First-principles data

Crystal, Theory, Remark, Result
individual Mg atom on the (0001) surface of Re, DFT-PBEsol, the same calculation in r2SCAN+rVV10 missed its lab check on barriers, adatom migration barrier for hopping in the most favorable direction 0.100 eV
a single Fe adatom on Pd(100), r²SCAN+rVV10, this method missed its lab check on barriers; the slab's magnetism may be an artefact, adatom migration barrier for hopping in the most favorable direction 1.154 eV; Ea for exchange with a surface atom 0.696 eV
one antimony atom adsorbed on a 1T-phase HfS2 monolayer, HSE06//r²SCAN+rVV10, the same calculation in r2SCAN+rVV10 missed its lab check on barriers, adatom migration barrier for hopping in the most favorable direction 0.286 eV
"isolated W_ad on Ti(0001) (biaxial tension, ε = 3%)", DFT-PBEsol, not checked against measurements; functionals disagree on its spin, adatom migration barrier for hopping in the most favorable direction 0.161 eV; Ea for exchange with a surface atom 0.214 eV